DFT results

Compound, Symmetry, Case, Functional, Result
InAlBr₄(001), "Pnna, No. 52", -, r²SCAN, specific surface energy 0.05 J m-2
NaTh₂N₃, "P6₃/mmc, No. 194", -, HSE06, calculated Eg (direct) 2.55 eV
Ta₁₃VB₄C₁₂, "P-3m1, No. 164", -, r²SCAN, V/N 10.6 A^3/atom
rock-salt HfC, Fm-3m, (100) surface, RPBE, DFT (RPBE) adsorption energy for C* 2.61 eV
Sr₂AlSi₂O₆N, "P-42₁m, No. 113", -, HSE06, calculated Eg (direct) 5.61 eV
Zr₃C₂N, "P4/nmm, No. 129", -, r²SCAN, bulk elastic modulus 239 GPa
TlBiO₃(210), "Pca2₁, No. 29", -, r2SCAN+rVV10, specific surface energy 0.77 J m-2
Sn₅O₆(100), "P2₁/c, No. 14", -, r²SCAN, specific surface energy 0.08 J m-2
Mg₈Cd₇Sn₁₆GeP₃₂, "P-4, No. 81", -, HSEsol, net magnetic moment μ 0.00 μB/atom
Hf₂Sn₃O₁₀, "Cmmm, No. 65", -, HSE06, net magnetic moment μ 0.00 μB/atom
Y₄ZrN₄F₂, "P-3m1, No. 164", -, r2SCAN+rVV10, theoretical density 5.95 g/cm3; E_hull (compound itself excluded from the hull) 42 meV/atom; atomization energy per atom 6.58 eV atom⁻¹; density of states at the Fermi level 0.19 per eV per atom
Sr₂CoRuO₆, "C2/m, No. 12", -, r²SCAN, theoretical density 5.84 g/cm3; E_hull (compound itself excluded from the hull) 3 meV/atom; atomization energy per atom 5.25 eV atom⁻¹
MnCo₂Zn, "Fm-3m, No. 225", -, r²SCAN, net magnetic moment μ 0.00 μB/atom
LiHfCu₂, "I-42m, No. 121", -, GGA-PBEsol, V/N 14.8 A^3/atom
BYF, "C2/m, No. 12", -, r2SCAN+rVV10, elastic shear modulus 39 GPa; Young's modulus (Y) 104 GPa
CsRbSc₂O₄, "P4/nmm, No. 129", -, r2SCAN+rVV10, V/N 18.1 A^3/atom